Relaxed structures from a DFT study of the reaction Si-O + H2S → Si-SH + H-O of one molecule with one Si-O bond in borophosphosilicate glass with three B and two P to 14 Si (modelled as Si28B6P4O75)

They can include metastable forms, forms that only their symmetry keeps from distorting, and reference structures, such as a clean host or a free molecule. Many lattices were held, and may come from another functional. Learned potentials proposed many of the starting structures, and made any amorphous part.

A cell of the film with the gas or its products, at a minimum along the reaction's path (6 B, 2 H, 75 O, 4 P, 1 S and 28 Si atoms), relaxed in r2SCAN+rVV10:
116
Lattice="11.6022 -0.2262 0.2442 -0.2275 11.764 -0.137 0.246 -0.1383 11.7051" pbc="T T T"
Si 5.984 8.421 0.078
O 8.448 1.531 0.175
O 5.024 9.678 0.361
O 5.307 7.031 0.583
O 9.797 3.691 0.689
O 8.221 10.793 0.704
O 2.614 3.415 0.833
Si 9.288 0.405 0.949
Si 10.3 5.227 0.896
O 7.364 8.606 0.905
O 0.232 5.646 1.058
O 1.917 7.464 1.182
P 1.671 8.949 1.206
O 4.606 0.341 1.311
H 0.611 0.178 1.509
H 1.715 1.799 1.536
B 7.967 9.699 1.474
Si 4.319 10.525 1.517
O 2.861 9.767 1.727
O 4.526 4.776 1.785
O 7.011 5.551 1.95
Si 5.477 6.082 1.897
P 3.068 4.201 1.976
O 9.372 5.958 1.997
B 1.133 6.261 1.979
O 0.454 9.271 2.099
S 1.412 0.789 2.387
O 2.215 5.401 2.427
B 8.112 6.222 2.417
O 9.49 0.839 2.512
O 8.32 9.703 2.786
O 5.129 10.316 2.887
O 0.518 6.878 3.123
O 5.08 6.932 3.209
O 3.209 3.323 3.277
O 7.926 7.182 3.362
Si 0.111 8.38 3.482
Si 8.608 8.554 3.889
P 9.089 0.842 4.028
O 7.529 1.048 4.001
O 10.178 8.344 4.051
O 5.269 2.209 4.487
Si 4.72 10.278 4.452
O 3.137 10.526 4.54
O 9.565 2.243 4.563
O 0.968 9.053 4.636
Si 3.788 2.815 4.706
O 9.347 11.486 4.686
Si 5.037 7.233 4.793
Si 6.332 1.172 5.115
O 5.074 8.829 5.051
O 5.502 11.457 5.221
O 2.895 1.635 5.336
O 0.32 1.952 5.286
O 7.915 8.77 5.334
O 1.437 5.087 5.402
O 3.655 6.636 5.362
Si 1.906 10.036 5.468
B 0.128 5.344 5.646
O 6.322 6.636 5.602
O 3.812 4.063 5.74
O 10.778 4.18 5.688
Si 10.595 2.578 5.792
Si 2.903 5.379 6.025
O 1.162 11.378 5.978
Si 1.517 1.224 6.074
Si 7.515 7.516 6.283
O 11.376 6.357 6.4
O 6.838 1.746 6.54
O 8.878 6.599 6.495
O 2.517 9.11 6.641
P 10.214 7.051 7.202
O 10.036 2.276 7.272
O 10.43 8.483 7.33
O 1.455 1.82 7.575
O 2.713 5.661 7.592
O 7.018 7.975 7.733
Si 6.815 1.388 8.121
Si 3.118 9.207 8.118
O 4.517 8.447 8.312
O 5.777 0.186 8.406
O 3.236 10.784 8.433
O 8.267 0.898 8.585
O 10.154 6.282 8.578
Si 9.694 1.631 8.705
Si 5.865 7.713 8.819
O 3.653 1.638 8.929
Si 2.124 2.155 9.004
O 6.4 2.656 9.037
Si 2.267 5.311 9.107
O 5.612 6.132 9.088
O 2.031 8.578 9.131
Si 4.356 0.205 9.158
O 10.704 0.49 9.2
O 2.105 3.724 9.257
O 0.852 5.963 9.458
O 0.422 10.652 9.674
O 9.684 2.794 9.847
B 4.751 5.457 9.917
Si 11.032 6.419 9.954
O 3.445 5.875 10.053
Si 0.891 9.194 10.068
O 1.311 1.399 10.187
O 6.441 8.302 10.2
Si 11.687 0.12 10.413
O 11.256 7.958 10.404
Si 6.172 3.121 10.581
O 5.132 4.337 10.569
O 4.487 -0.028 10.747
O 10.216 5.729 11.137
O 7.585 3.624 11.199
Si 9.017 2.889 11.333
O 5.597 1.938 11.534
O 1.605 9.392 11.539
B 4.974 0.753 11.757
O 10.952 0.094 11.871

A cell of the film with the gas or its products, at a minimum along the reaction's path (6 B, 2 H, 75 O, 4 P, 1 S and 28 Si atoms), relaxed in r2SCAN+rVV10:
116
Lattice="11.6022 -0.2262 0.2442 -0.2275 11.764 -0.137 0.246 -0.1383 11.7051" pbc="T T T"
O 1.62 9.089 0.018
O 10.594 0.358 0.247
O 8.289 1.552 0.157
Si 5.632 8.744 0.186
O 4.659 10.017 0.381
O 2.504 3.285 0.744
O 9.808 3.54 0.669
O 4.928 7.348 0.658
O 8.114 10.872 0.86
Si 9.171 0.488 0.999
Si 10.295 5.045 0.977
O 5.399 0.862 1.097
O 1.539 6.897 1.142
O 6.961 8.842 1.109
H 2.667 1.285 1.238
O 4.324 4.891 1.425
P 1.569 8.386 1.36
Si 4.376 11.262 1.391
O -0.004 5.148 1.622
O 6.81 5.717 1.6
B 7.819 9.776 1.61
S 2.56 0.025 1.741
Si 5.258 6.179 1.749
O 9.178 5.917 1.754
P 3.048 4.067 1.853
O 0.329 8.892 2.137
B 1.011 5.892 2.239
B 7.935 6.23 2.192
O 2.819 8.763 2.194
O 9.453 0.987 2.529
O 2.155 5.071 2.622
O 8.386 9.6 2.836
O 5.049 10.742 2.787
H 2.706 9.407 2.944
O 3.554 3.112 2.99
O 4.979 6.643 3.261
O 7.798 7.077 3.262
O 0.584 6.662 3.398
Si 0.037 8.143 3.627
Si 8.542 8.377 3.885
O 7.517 0.842 4.009
P 9.089 0.84 4.04
O 10.087 8.042 4.14
O 3.026 10.341 4.323
Si 4.659 10.337 4.297
Si 3.861 2.811 4.548
O 5.348 2.2 4.557
O 9.49 11.507 4.626
O 9.439 2.252 4.657
O 5.079 8.84 4.697
O 0.87 8.961 4.723
Si 4.936 7.223 4.756
Si 6.347 1.083 5.125
O 0.319 2.056 5.117
O 2.893 1.698 5.204
O 7.865 8.652 5.328
O 5.343 11.44 5.263
O 3.774 4.182 5.386
O 3.5 6.777 5.375
Si 1.821 10.055 5.396
O 1.309 5.083 5.58
O 6.154 6.707 5.722
O 1.081 11.446 5.678
Si 1.494 1.279 5.898
Si 10.539 2.49 5.852
Si 2.858 5.398 5.939
O 10.662 4.096 6.004
B 11.6 5.072 6.092
Si 7.388 7.536 6.401
O 7.04 1.658 6.459
O 11.199 6.336 6.506
O 8.693 6.561 6.741
O 2.52 9.456 6.71
O 10.094 1.871 7.27
O 1.411 1.716 7.445
P 10.072 7.033 7.358
O 10.266 8.473 7.428
O 2.941 5.433 7.539
O 6.914 8.144 7.81
Si 6.842 1.542 8.054
Si 3.097 9.699 8.186
O 5.563 0.597 8.29
O 4.638 9.268 8.299
O 2.997 11.27 8.556
O 8.156 0.866 8.703
Si 9.712 1.311 8.729
O 6.574 2.984 8.749
O 10.13 6.299 8.759
Si 1.857 2.246 8.902
Si 5.699 8.191 8.867
O 3.468 2.079 8.999
O 1.474 3.795 9.021
Si 2.231 5.21 8.965
O 4.899 6.803 9.001
Si 4.23 0.666 9.182
O 1.063 6.283 9.188
O 2.183 8.853 9.206
O 10.605 0.071 9.262
O 9.918 2.488 9.841
B 4.696 5.704 9.776
Si 11.215 6.452 9.987
O 1.111 1.448 10.082
O 3.422 5.293 10.051
O 5.765 5.009 10.242
O 0.575 10.668 10.225
Si 6.465 3.576 10.267
O 6.271 8.57 10.326
Si 1.057 9.172 10.299
Si 11.617 0.063 10.54
O 11.375 7.984 10.485
O 4.634 0.471 10.729
O 7.939 3.82 10.863
O 5.736 2.521 11.237
Si 9.12 2.796 11.224
O 10.734 5.576 11.217
B 5.355 1.273 11.582

A cell of the film after the reaction (6 B, 2 H, 75 O, 4 P, 1 S and 28 Si atoms), relaxed in r2SCAN+rVV10:
116
Lattice="11.6022 -0.2262 0.2442 -0.2275 11.764 -0.137 0.246 -0.1383 11.7051" pbc="T T T"
O 1.464 9.194 -0.015
Si 5.688 8.641 0.226
O 4.715 9.913 0.392
O 2.526 3.433 0.642
O 9.706 3.525 0.724
O 4.899 7.316 0.844
O 8 10.851 0.865
Si 9.112 0.437 0.976
Si 10.301 5.004 0.963
O 1.239 6.948 1.008
O 5.473 0.736 1.119
H 2.745 1.122 1.11
O 7.033 8.73 1.116
P 1.487 8.412 1.285
Si 4.428 11.153 1.426
O 4.443 4.774 1.615
O 9.231 6.012 1.647
H 3.587 8.084 1.603
B 7.819 9.734 1.617
O -0.04 5.07 1.673
O 6.875 5.715 1.68
S 2.638 -0.027 1.813
P 3.018 4.109 1.836
Si 5.323 6.102 1.896
O 2.845 8.607 2.007
B 0.942 5.933 2.188
B 8.023 6.264 2.204
O 0.438 9.025 2.225
O 9.462 0.933 2.494
O 2.203 5.255 2.489
O 8.416 9.599 2.827
O 5.089 10.6 2.804
O 3.251 3.079 3.001
O 7.924 7.068 3.306
O 5.015 6.641 3.373
O 0.552 6.708 3.357
Si 0.113 8.213 3.668
Si 8.611 8.411 3.911
P 9.078 0.862 4.008
O 7.514 0.961 3.956
O 10.164 8.162 4.188
Si 4.659 10.335 4.341
O 5.256 2.151 4.377
O 3.066 10.505 4.446
Si 3.778 2.775 4.503
O 9.497 2.268 4.59
O 9.407 11.52 4.638
O 5.035 8.842 4.809
O 0.954 8.957 4.8
Si 4.941 7.23 4.868
Si 6.313 1.14 5.049
O 0.322 2.011 5.189
O 5.439 11.451 5.226
O 2.883 1.695 5.296
O 3.805 4.171 5.308
O 7.887 8.691 5.329
O 3.535 6.745 5.514
Si 1.886 10.078 5.462
O 1.34 5.103 5.563
Si 10.547 2.508 5.828
B 0.024 5.314 5.818
O 6.191 6.731 5.789
O 1.093 11.429 5.847
O 10.694 4.115 5.93
Si 1.496 1.267 6.007
Si 2.89 5.33 5.968
O 6.91 1.811 6.395
Si 7.428 7.582 6.416
O 11.217 6.337 6.508
O 8.716 6.583 6.711
O 2.595 9.412 6.746
O 10.033 1.968 7.253
P 10.085 7.01 7.369
O 1.423 1.787 7.533
O 10.302 8.441 7.511
O 2.963 5.18 7.565
O 6.975 8.214 7.827
Si 6.737 1.618 7.989
O 5.495 0.614 8.198
Si 3.105 9.607 8.245
O 4.63 9.143 8.435
O 8.069 0.969 8.629
O 3.014 11.171 8.648
Si 9.632 1.384 8.696
O 10.072 6.215 8.74
O 6.429 3.015 8.762
O 5.109 6.603 8.851
Si 5.756 8.077 8.87
Si 1.849 2.206 9.037
Si 2.217 5.177 8.992
O 0.997 6.213 9.006
O 10.494 0.111 9.192
Si 4.252 0.579 9.218
O 3.446 1.975 9.179
O 2.134 8.751 9.207
O 1.535 3.754 9.275
B 4.687 5.686 9.77
O 9.868 2.514 9.851
Si 11.193 6.337 9.938
O 0.404 10.569 9.999
O 1.029 1.359 10.127
O 3.36 5.551 10.066
Si 0.952 9.112 10.224
Si 6.385 3.528 10.312
O 5.597 4.91 10.407
O 6.285 8.333 10.377
Si 11.501 -0.009 10.462
O 11.33 7.853 10.483
O 4.807 0.318 10.709
O 7.874 3.806 10.859
Si 9.061 2.791 11.237
O 10.812 5.401 11.158
O 5.759 2.416 11.29
B 5.454 1.14 11.598
O 8.5 1.384 11.843
O 10.748 0.074 11.894

A cell of the film with the gas or its products, at a minimum along the reaction's path (6 B, 2 H, 75 O, 4 P, 1 S and 28 Si atoms), relaxed in r2SCAN+rVV10:
116
Lattice="11.6022 -0.2262 0.2442 -0.2275 11.764 -0.137 0.246 -0.1383 11.7051" pbc="T T T"
Si 5.82 8.391 0.138
O 4.807 9.598 0.448
O 5.221 6.954 0.602
O 9.697 3.574 0.705
O 2.543 3.341 0.841
O 8.066 10.748 0.753
Si 9.173 0.337 0.918
Si 10.186 5.093 0.969
O 7.186 8.581 0.991
O 2.238 7.779 1.079
O 0.116 5.383 1.236
P 1.675 9.126 1.196
O 4.691 0.39 1.326
H 1.895 1.228 1.489
B 7.843 9.653 1.53
Si 4.232 10.591 1.56
O 2.644 10.226 1.749
O 4.429 4.724 1.828
Si 5.384 6.033 1.928
P 3.013 4.082 2.001
O 6.913 5.482 1.99
O 9.278 5.814 2.081
O 0.419 9.198 2.12
B 0.904 5.862 2.247
S 1.063 0.757 2.434
O 9.392 0.822 2.472
H 0.423 1.935 2.479
O 2.13 5.276 2.511
B 8.016 6.133 2.473
O 8.275 9.632 2.82
O 5.021 10.313 2.931
O 0.464 6.78 3.163
O 3.15 3.204 3.285
O 5.014 6.866 3.255
O 7.857 7.115 3.394
Si 0.087 8.318 3.468
Si 8.572 8.476 3.913
P 9.023 0.809 3.993
O 7.464 0.993 4.001
O 10.145 8.237 4.043
O 5.193 2.127 4.494
O 9.51 2.217 4.518
Si 4.648 10.232 4.501
O 3.069 10.462 4.646
O 9.321 11.468 4.647
Si 3.715 2.725 4.729
O 0.934 8.939 4.662
Si 4.983 7.18 4.837
Si 6.275 1.112 5.123
O 5.027 8.779 5.073
O 0.243 1.908 5.297
O 5.459 11.399 5.262
O 2.825 1.562 5.385
O 1.367 5.057 5.429
O 3.602 6.586 5.416
O 7.9 8.704 5.369
Si 1.808 9.962 5.526
O 3.739 4.002 5.726
O 10.716 4.137 5.667
B 0.059 5.289 5.711
O 6.269 6.599 5.657
Si 10.511 2.537 5.777
O 1.04 11.313 5.98
Si 1.429 1.157 6.094
Si 2.845 5.318 6.05
Si 7.459 7.482 6.343
O 6.792 1.726 6.524
O 11.304 6.258 6.548
O 8.806 6.545 6.589
O 2.367 9.066 6.747
O 9.918 2.247 7.243
P 10.138 6.999 7.301
O 10.378 8.431 7.379
O 1.377 1.764 7.591
O 2.661 5.556 7.622
O 6.947 7.976 7.781
Si 6.726 1.396 8.108
Si 3.023 9.197 8.201
O 4.443 8.462 8.325
O 5.67 0.212 8.387
O 3.147 10.782 8.482
O 8.162 0.894 8.609
Si 9.607 1.595 8.681
O 10.042 6.282 8.703
Si 5.779 7.728 8.859
O 3.553 1.628 9.007
Si 2.009 2.104 9.039
O 6.315 2.692 8.988
O 10.616 0.442 9.125
Si 2.181 5.25 9.135
O 5.519 6.148 9.116
Si 4.279 0.201 9.194
O 1.953 3.672 9.307
O 2.004 8.567 9.281
O 0.781 5.945 9.455
O 0.278 10.584 9.549
O 9.645 2.74 9.842
B 4.669 5.456 9.941
Si 10.984 6.4 10.04
O 3.353 5.822 10.077
Si 0.809 9.21 10.139
O 1.187 1.319 10.193
O 6.311 8.318 10.261
Si 11.561 0.039 10.362
Si 6.125 3.14 10.542
O 11.216 7.922 10.516
O 5.083 4.345 10.591
O 4.493 -0.048 10.775
O 7.552 3.621 11.145
O 10.225 5.676 11.244
Si 8.936 2.81 11.307
O 5.582 1.953 11.495
O 1.401 9.635 11.598
O 10.794 -0.007 11.796
B 5.003 0.76 11.755
O 8.568 1.324 11.844

A cell of the film with the gas or its products, at a minimum along the reaction's path (6 B, 2 H, 75 O, 4 P, 1 S and 28 Si atoms), relaxed in r2SCAN+rVV10:
116
Lattice="11.6022 -0.2262 0.2442 -0.2275 11.764 -0.137 0.246 -0.1383 11.7051" pbc="T T T"
Si 5.869 8.842 0.053
H 11.473 -0.172 0.269
B 4.605 1.283 0.272
O 7.399 9.244 0.408
O 8.794 1.233 0.486
O 4.926 10.061 0.507
O 10.18 3.411 0.693
O 5.438 7.462 0.77
O 2.432 3.519 0.884
Si 10.3 4.996 0.993
O 2.37 8.005 1.132
P 1.708 9.312 1.175
H 0.047 2.114 1.269
O 0.152 5.589 1.335
O 4.229 5.226 1.435
O 9.009 10.615 1.444
O 4.583 0.737 1.531
B 8.024 9.686 1.537
O 2.592 10.532 1.572
Si 4.181 10.914 1.636
Si 9.464 0.433 1.717
P 3.044 4.342 1.916
O 6.807 5.509 1.859
Si 5.377 6.291 1.873
O 9.178 5.421 2.047
S 11.51 0.756 2.233
O 0.532 9.4 2.196
B 0.925 6.017 2.369
B 7.974 5.874 2.47
O 2.11 5.368 2.665
O 7.669 9.185 2.764
O 8.533 0.987 2.963
O 3.668 3.528 3.095
O 4.845 10.575 3.062
O 5.054 6.83 3.349
O 0.531 6.976 3.258
O 7.944 6.725 3.535
Si -0.009 8.487 3.454
O 10.009 8.319 3.593
Si 8.433 8.244 3.83
O 2.752 10.108 4.449
P 8.724 0.668 4.478
Si 3.756 2.808 4.541
O 5.184 2.061 4.611
Si 4.351 10.204 4.552
O 9.421 11.349 4.648
O 2.61 1.682 4.724
O 7.265 0.416 4.923
Si 4.935 7.19 4.914
O 0.455 9.086 4.867
O 9.079 2.081 5.089
O 4.955 8.803 5.051
O 11.66 1.711 5.403
O 3.538 6.568 5.439
O 7.987 8.533 5.35
O 10.632 4.178 5.477
O 1.302 5.033 5.459
Si 5.884 0.963 5.56
Si 1.582 9.998 5.56
O 4.755 11.39 5.59
O 3.649 3.949 5.686
Si 1.414 1.322 5.76
O 6.191 6.643 5.804
Si 10.419 2.618 5.854
B 11.586 5.071 5.871
O 1.08 11.5 5.887
Si 2.794 5.28 6.061
O 11.217 6.269 6.447
Si 7.472 7.443 6.428
O 8.725 6.407 6.776
O 2.225 9.295 6.862
O 6.207 1.669 6.956
O 1.685 2.095 7.154
O 10.201 2.547 7.446
P 10.108 6.866 7.388
O 2.673 5.494 7.646
O 10.257 8.299 7.574
O 7.032 8.134 7.811
O 4.45 8.356 7.967
Si 3.084 9.162 8.217
O 8.323 0.922 8.323
Si 6.781 1.342 8.422
O 10.792 0.243 8.633
O 3.802 1.44 8.572
Si 9.791 1.505 8.608
Si 2.295 2.026 8.643
O 10.256 6.003 8.701
Si 5.763 7.85 8.763
O 3.425 10.604 8.844
O 5.971 0.1 9.075
O 5.662 6.267 9.054
O 0.544 10.259 9.071
Si 2.385 5.08 9.183
O 6.6 2.661 9.325
O 2.272 3.483 9.283
O 2.232 8.35 9.341
Si 4.391 0.183 9.416
Si 0.225 -0.022 9.519
O 1.458 1.018 9.572
O 0.973 5.689 9.66
O 9.867 2.33 9.992
B 4.994 5.489 9.957
Si 0.943 9.038 10.034
O 3.632 5.558 10.084
Si 11.153 6.189 10.066
O 5.954 8.607 10.165
O 11.367 7.741 10.43
O 5.736 4.661 10.739
Si 6.457 3.241 10.829
O 4.186 0.454 10.995
O 11.116 -0.306 11.202
O 10.298 5.577 11.274
Si 9.308 2.519 11.492
O 7.941 3.376 11.457
O 1.313 9.632 11.525
O 5.589 2.255 11.759

A cell of the film after the reaction (6 B, 2 H, 75 O, 4 P, 1 S and 28 Si atoms), relaxed in r2SCAN+rVV10:
116
Lattice="11.6022 -0.2262 0.2442 -0.2275 11.764 -0.137 0.246 -0.1383 11.7051" pbc="T T T"
O 5.462 2.343 0.1
Si 5.887 8.69 0.116
B 4.704 1.244 0.321
O 8.773 1.363 0.426
O 5.033 9.993 0.524
O 10.175 3.527 0.627
O 7.406 8.876 0.645
H 0.317 1.463 0.74
O 5.281 7.339 0.757
O 2.409 3.39 0.926
Si 10.267 5.09 1.004
O 8.845 10.68 1.018
O 2.338 7.98 1.091
P 1.716 9.305 1.167
O 0.122 5.675 1.34
O 4.212 5.069 1.495
B 8.044 9.708 1.526
O 2.659 10.488 1.548
Si 9.481 0.453 1.557
O 4.704 0.667 1.566
Si 4.254 10.844 1.64
O 6.773 5.471 1.867
Si 5.31 6.193 1.89
P 2.991 4.227 1.962
O 9.15 5.497 2.08
S 11.457 0.834 2.18
O 0.571 9.404 2.226
B 0.927 6.019 2.378
B 7.924 5.98 2.404
O 2.071 5.295 2.655
O 8.563 0.801 2.88
O 7.916 9.554 2.878
O 4.884 10.476 3.073
O 3.554 3.436 3.183
O 0.609 6.979 3.296
O 7.815 6.991 3.309
O 4.974 6.757 3.357
Si 0.048 8.483 3.487
O 10.061 8.259 3.664
Si 8.477 8.376 3.828
P 8.784 0.645 4.406
O 2.781 10.17 4.496
O 5.195 2.03 4.624
Si 3.754 2.759 4.634
Si 4.384 10.172 4.574
O 9.502 11.386 4.696
O 7.33 0.44 4.889
O 2.644 1.625 4.912
O 9.144 2.115 4.876
Si 4.938 7.14 4.921
O 0.512 9.084 4.898
O 4.943 8.75 5.07
O 0.081 1.931 5.203
O 10.671 4.186 5.413
O 7.996 8.548 5.356
Si 5.945 0.942 5.546
O 1.343 4.99 5.471
O 3.572 6.528 5.527
B 0.026 5.274 5.62
Si 1.617 10.008 5.608
O 4.857 11.345 5.594
O 6.243 6.604 5.749
Si 10.413 2.627 5.767
O 3.688 3.916 5.769
Si 1.392 1.303 5.886
O 1.069 11.477 5.999
Si 2.812 5.239 6.124
Si 7.498 7.419 6.401
O 11.27 6.227 6.486
O 8.772 6.397 6.715
O 6.26 1.651 6.943
O 2.291 9.284 6.886
O 1.586 2.086 7.292
O 10.044 2.569 7.336
P 10.135 6.863 7.366
O 10.286 8.3 7.519
O 2.626 5.457 7.701
O 7.051 8.047 7.812
O 4.494 8.376 8.058
Si 3.113 9.163 8.262
O 8.312 0.907 8.435
Si 6.768 1.335 8.434
O 10.838 0.32 8.495
Si 9.783 1.546 8.553
O 3.694 1.444 8.692
O 10.225 6.046 8.714
Si 2.192 2.042 8.787
Si 5.804 7.792 8.802
O 3.401 10.607 8.912
O 5.925 0.102 9.053
O 5.624 6.211 9.069
O 0.548 10.307 9.065
Si 2.321 5.103 9.249
O 6.526 2.664 9.306
O 2.187 3.51 9.401
O 2.22 8.362 9.36
Si 4.366 0.191 9.47
Si 11.743 -0.23 9.719
O 1.313 1.075 9.744
O 0.92 5.748 9.707
O 9.941 2.387 9.928
B 4.931 5.47 9.989
Si 0.946 9.087 10.039
O 3.575 5.6 10.129
Si 11.107 6.269 10.084
O 6.094 8.502 10.216
O 11.327 7.833 10.399
Si 6.45 3.241 10.816
O 5.63 4.608 10.77
O 10.634 11.404 10.926
H 9.998 10.68 11.032
O 4.241 0.441 11.058
O 7.965 3.478 11.323
O 10.239 5.726 11.314
Si 9.335 2.626 11.412
O 1.3 9.658 11.538

A cell of the film with the gas or its products, at a minimum along the reaction's path (6 B, 2 H, 75 O, 4 P, 1 S and 28 Si atoms), relaxed in r2SCAN+rVV10:
116
Lattice="11.5217 0.0742 -0.0318 0.0749 11.6752 -0.374 -0.0308 -0.3733 11.58" pbc="T T T"
O 2.028 3.418 0.208
Si 8.5 8.19 0.248
O 3.844 10.499 0.214
Si 3.617 3.7 0.349
O 6.369 11.152 0.252
Si 7.208 0.8 0.398
O 1.878 6.589 0.384
O 4.162 7.773 0.384
Si 0.303 0.812 0.485
O 3.972 5.285 0.451
O 9.155 9.64 0.465
O 11.133 11.381 0.847
P 3.365 6.663 0.869
O 8.628 0.553 1.117
O 6.489 2.055 1.146
O 9.513 5.191 1.094
Si 5.072 10.853 1.175
Si 9.61 10.981 1.219
B 1.19 3.248 1.288
O 0.416 2.137 1.407
O 4.104 3.053 1.742
O 8.295 7.476 1.696
Si 5.275 2.06 2.219
S 1.711 9.609 2.197
O 1.19 4.189 2.274
Si 8.866 6.067 2.289
O 5.445 9.758 2.312
O 4.676 0.568 2.356
O 3.198 6.605 2.435
H 2.821 8.965 2.57
O 9.496 10.766 2.816
O 7.607 5.286 2.942
O 10.054 6.349 3.342
H 1.093 9.348 3.361
O 5.347 5.526 3.478
O 5.773 2.587 3.672
B 6.642 5.891 3.703
B 5.391 9.859 3.68
Si 3.829 5.91 3.77
Si 1.494 4.026 3.855
O 11.369 0.51 4.185
O 1.561 2.458 4.203
O 2.963 4.623 4.169
Si 10.3 11.106 4.171
O 4.295 10.432 4.258
O 6.404 9.394 4.453
O 6.974 6.868 4.58
O 0.389 4.846 4.69
Si 10.598 5.861 4.778
O 11.001 9.765 4.774
Si 0.99 1.211 5.042
O 3.655 6.995 5.002
O 6.92 1.029 5.184
P 5.775 2.114 5.16
O 4.452 1.306 5.303
Si 7.196 8.279 5.296
O 8.762 8.618 5.29
O 2.151 0.168 5.427
O 9.418 5.021 5.478
Si 3.715 -0.111 5.643
O 10.993 7.205 5.602
O 9.238 0.002 5.685
Si 10.301 8.66 5.739
O 5.951 3.172 6.138
Si 8.192 1.091 6.244
O 8.832 2.56 6.204
O 0.302 1.8 6.376
O 5.328 5.821 6.547
P 4.149 6.673 6.472
Si 9.23 4.028 6.744
O 4.069 11.117 6.785
O 6.781 8.306 6.866
O 4.399 8.08 7.106
O 2.893 6.078 7.2
O 10.459 9.135 7.269
O 1.8 3.709 7.391
Si 0.42 2.91 7.524
O 10.7 3.995 7.46
O 7.625 0.598 7.655
O 8.153 4.7 7.716
B 5.711 8.116 7.677
Si 2.759 4.749 8.158
O 10.925 -0.102 8.534
O 4.846 1.46 8.536
O 4.151 4.045 8.465
Si 10.283 10.124 8.511
O 6.053 10.774 8.51
Si 4.572 -0.133 8.603
O 9.456 1.919 8.934
O 0.452 2.049 8.938
O 8.727 10.395 8.86
Si 7.442 -0.197 9.041
O 5.801 7.983 9.01
Si 5.008 2.909 9.216
Si 7.569 4.605 9.211
P 10.712 1.271 9.277
O 6.531 3.383 9.346
O 3.578 11.139 9.358
O 2.093 5.21 9.544
O 6.838 5.976 9.639
O 11.12 9.534 9.751
O 0.566 7.328 9.925
B 6.598 7.293 9.88
B 0.716 8.679 9.972
O 8.829 4.387 10.203
O 1.947 9.215 10.176
O 7.35 0.691 10.399
Si 1.078 5.942 10.545
Si 2.795 10.516 10.618
O 4.378 2.705 10.702
O 10.846 0.947 10.776
O 11.344 5.042 10.791
O 9.483 6.856 10.995
O 7.111 7.952 10.964
Si 9.778 5.261 11.144
O 1.712 -0.018 11.544

A cell of the film with the gas or its products, at a minimum along the reaction's path (6 B, 2 H, 75 O, 4 P, 1 S and 28 Si atoms), relaxed in r2SCAN+rVV10:
116
Lattice="11.5217 0.0742 -0.0318 0.0749 11.6752 -0.374 -0.0308 -0.3733 11.58" pbc="T T T"
O 2.053 3.437 0.226
Si 8.519 8.191 0.244
O 6.355 11.186 0.235
O 3.816 10.547 0.268
Si 7.223 0.819 0.395
Si 3.641 3.727 0.353
O 3.987 5.319 0.423
O 1.874 6.593 0.381
O 4.127 7.817 0.414
Si 0.307 0.838 0.469
O 9.183 9.638 0.454
O 11.159 11.386 0.82
P 3.357 6.676 0.874
O 8.643 0.543 1.101
O 9.521 5.191 1.096
O 6.526 2.076 1.165
Si 5.079 10.895 1.189
Si 9.638 10.981 1.208
B 1.206 3.263 1.297
O 0.426 2.154 1.402
O 4.147 3.104 1.75
O 8.313 7.482 1.693
H 2.504 9.167 1.741
Si 5.306 2.1 2.232
O 1.201 4.199 2.288
Si 8.88 6.074 2.29
O 5.473 9.799 2.316
O 4.694 0.611 2.369
O 3.19 6.588 2.435
S 1.418 9.367 2.511
O 9.519 10.78 2.804
O 7.615 5.301 2.943
O 10.067 6.349 3.342
O 5.352 5.531 3.465
H 1.98 8.773 3.574
O 5.785 2.622 3.694
B 6.643 5.912 3.689
B 5.389 9.882 3.683
Si 3.835 5.912 3.77
Si 1.503 4.035 3.869
O 11.374 0.541 4.184
O 1.578 2.468 4.213
O 2.972 4.63 4.189
O 4.27 10.433 4.242
Si 10.323 11.117 4.161
O 6.955 6.909 4.549
O 6.4 9.438 4.474
O 0.395 4.851 4.704
Si 10.607 5.874 4.782
O 11.02 9.784 4.777
O 3.665 7.005 4.998
Si 0.996 1.224 5.05
O 6.937 1.039 5.172
P 5.786 2.116 5.172
O 4.468 1.298 5.297
Si 7.206 8.306 5.281
O 8.775 8.627 5.26
O 2.155 0.183 5.447
O 9.42 5.043 5.485
Si 3.717 -0.111 5.644
O 11.005 7.221 5.6
O 9.252 0.011 5.674
Si 10.312 8.677 5.726
Si 8.208 1.1 6.234
O 8.844 2.573 6.194
O 5.954 3.151 6.175
O 0.306 1.814 6.382
O 5.341 5.816 6.524
P 4.168 6.677 6.465
Si 9.236 4.04 6.743
O 4.084 11.111 6.782
O 6.811 8.311 6.858
O 4.43 8.083 7.097
O 2.915 6.091 7.204
O 10.45 9.15 7.261
O 1.808 3.726 7.382
Si 0.427 2.93 7.523
O 10.707 4.013 7.46
O 7.628 0.61 7.643
O 8.159 4.702 7.72
B 5.742 8.119 7.668
Si 2.77 4.759 8.156
O 10.953 -0.092 8.538
O 4.156 4.046 8.467
Si 10.294 10.139 8.503
O 6.07 10.784 8.513
Si 4.579 -0.146 8.606
O 4.826 1.452 8.553
O 9.465 1.922 8.904
O 0.461 2.071 8.939
O 8.743 10.425 8.862
Si 7.455 -0.174 9.037
O 5.83 7.98 9.001
Si 5.012 2.906 9.217
Si 7.575 4.598 9.213
P 10.722 1.286 9.267
O 6.537 3.375 9.338
O 3.589 11.086 9.355
O 2.099 5.218 9.54
O 6.844 5.967 9.652
O 11.13 9.54 9.739
O 0.566 7.329 9.917
B 6.619 7.29 9.879
B 0.713 8.679 9.989
O 8.833 4.375 10.208
O 1.935 9.208 10.265
O 7.359 0.717 10.395
Si 1.078 5.942 10.539
Si 2.793 10.527 10.635
O 4.395 2.716 10.711
O 10.838 0.98 10.772
O 11.349 5.035 10.785
O 9.491 6.848 10.987
O 7.129 7.954 10.961
Si 9.783 5.254 11.143
O 1.715 0.02 11.511
